[r2SCAN+rVV10] acetic acid adsorbed on bare β-Ga2O3(010), adsorbed without dissociation, 0.73/nm² (remark: the surface is metastable, as it has a lower form; at best metastable, as a reacted form is lower in r2SCAN+rVV10; a bond of the surface opens): shortest O-Ga bond length between adsorbate and surface = 1.86 Å, shortest C-O bond length between adsorbate and surface = 1.47 Å, closest H···O hydrogen-bonding contact from adsorbate O-H to the acceptor O = 1.50 Å, largest C-O bond length change, adsorbed minus free molecule = 0.220 Å, largest O-H bond length change, adsorbed minus free molecule = 0.043 Å, largest change in C–C bond distance upon adsorption = 0.016 Å
[r2SCAN+rVV10] OH adsorbed on GaN(0001), with OH on three in four of the top Ga atoms and H2O on the rest, adsorbed without dissociation, 0.95/nm² (remark: a self-trapped state could be lower; the gap nearly closes, so it's sensitive to the cell and method; the slab has an unscreened polarization field; the surface is metastable, as it has a lower form; at best metastable, as a reacted form is lower in r2SCAN+rVV10; a bond of the surface opens): shortest O-Ga bond length between adsorbate and surface = 2.02 Å, largest O-H bond length change, adsorbed minus free molecule = -0.011 Å
[r2SCAN+rVV10] atomic O adsorbed on GaAs(100)-(2×2), ending in As dimers with one H each, coverage 0.78 per nm² (remark: at best metastable, as a reacted form is lower in r2SCAN+rVV10; a bond of the surface opens): shortest O-Ga bond length between adsorbate and surface = 2.03 Å, shortest O-As bond length between adsorbate and surface = 1.87 Å
[r2SCAN+rVV10] AlMe2(OiPr) adsorbed on amorphous InGaZnO4 with 6.9 OH per nm², adsorbed without dissociation, 0.86/nm² (remark: one small patch, and a learned potential made the glass; the surface is metastable, as it has a lower form; a bond of the surface opens): shortest O-Ga bond length between adsorbate and surface = 1.89 Å, shortest Al-O bond length between adsorbate and surface = 1.78 Å, largest Al-O bond length change, adsorbed minus free molecule = 0.156 Å, largest Al-C bond length change, adsorbed minus free molecule = 0.040 Å, largest C-O bond length change, adsorbed minus free molecule = 0.038 Å